At the DD-PBE0 on HSE06 geometries level, the Al_{Si}-Ge_{Si} associate in 4H-silicon carbide [P63mc] (4H polytype, charge 0, spin 1/2, on the hexagonal site of Si and the hexagonal site of Si, about C1 symmetry, nucleus: Si with 4 C at 1.87 to 1.90 Å, 1.87 Å from the atom with the most spin) (remark: probably depends on the cell's size; rough, as it's sensitive to the k-mesh; the isotropic part lacks core polarization) shows a Si-29 contact hyperfine constant of 15.3 MHz and an anisotropic part b of the silicon-29 hyperfine interaction (where A∥ = a + 2b) of -2.52 MHz.